DFT results

At the Buckingham (force field) level, rutile titania shows an E − E(Pbca) of -59.25 meV/atom.